Task: estimate the HSE result for AuBiO₄ in I-4.
Answer: calculated smallest direct gap 2.528 eV

Task: estimate the N12 result for KRb₂Cu₃AsP in R3m.
Answer: volume 25.3 Å³/atom

Q: What does rVV10 give for In₃GaTe₂Se₂ in R3m?
A: The shear modulus (Hill average) is 13.19 GPa, the Young's modulus (Hill average) is 33.93 GPa, the elastic constant C11 is 55.79 GPa, the elastic constant C12 is 18.73 GPa, the elastic constant C13 is 14.63 GPa and the elastic constant C33 is 36.61 GPa.

Q: What does LDA (VWN) give for Ti4Al3Ag in I4/mmm (remark: doubtful: it includes the strain energy of another functional's geometry)?
A: The energy of mixing from TiAl and TiAg in the P4/mmm structure is -19.23 meV/atom.

Q: What does r²SCAN give for Ta₄CoSi in I422 (-1.6% uniaxial strain parallel to [110])?
A: The lowest optical phonon at the zone centre (negative if imaginary) is 91.55 cm⁻¹.

Q: What does r²SCAN give for Cd₄HgZnSe₆ in P3m1?
A: The formation energy is -0.67 eV/atom.

Task: estimate the r²SCAN result for In₂SbBi in I-42d (remark: without LO-TO splitting).
Answer: highest zone-center phonon frequency 170 cm-1

Q: What does LDA give for NiSn in P6₃/mmc (+1.5% uniaxial strain parallel to [0001])?
A: The density of states within about 0.2 eV of the Fermi level is 0.509 states/eV per atom, the mean Fermi velocity is 7.117 10⁵ m/s, the energy relative to the unstrained cell is 1.482 meV/atom and the uniaxial stress, positive in tension is 2.045 GPa.

Q: What does HSE give for Sn₂GePb₅ in Pm ((001)-plane biaxial strain: +3%)?
A: The calculated band gap is 0.00 eV.

Q: What does r²SCAN give for GaAl2N2P in Cm (+2.4% biaxial strain in the (100) plane)?
A: The lattice constant a is 11.06 Å, the lattice constant b is 3.440 Å, the lattice constant c is 4.849 Å, the density is 3.638 g/cm³, the mean distance to the nearest neighbour is 1.994 Å and the shortest distance from Ga to its first shell of neighbours is 2.011 Å.

Task: estimate the HSE result for MgO in Pm-3n.
Answer: calculated smallest direct gap 4.471 eV
In experiments on MgO (Fm-3m), the band gap is 7.8 eV (direct).

Task: estimate the PBEsol+D3 result for Ba₂Sn₃O₈ in C2/m ((001)-plane biaxial strain: +1.5%).
Answer: energy relative to the unstrained cell 2.684 meV/atom and mean in-plane stress, positive in tension 1.746 GPa